Computed values

| crystal | space group | case | method | formation energy per atom [eV per atom] |
|---|---|---|---|---|
| orthorhombic ZrNbCu₂Sn₄ | Cmm2, No. 35 | Cmm2 order | DFT-PBEsol | -0.2 |
| tetragonal TiNi₄Pt₅ | P4/mmm, No. 123 | - | DFT-PBEsol | -0.3 |